{"compound": "Hf3C2Sn", "space_group": "P63/mmc", "system": "neutral Sn vacancy (V(Sn)), 36-atom simulation cell", "method": "r2SCAN+SOC", "near-Fermi-level density of states (DOS, window half-width ≈ 0.4 eV) [states/eV per atom]": 0.310}
{"compound": "SnV2HfS8", "space_group": "Pm", "method": "rVV10", "near-Fermi-level density of states (DOS, window half-width ≈ 0.4 eV) [states/eV per atom]": 0.468, "spin polarisation of the electronic states near the Fermi level [%]": 55.02, "largest local magnetic moment (spin contribution) [μB]": 1.012}